DFT results

When Pb_Ta in TaMoN (space group P4/nmm) (1/8 substitution) is calculated with PET-OMat-S (machine-learned potential), the energy of substitution is 5.6 eV.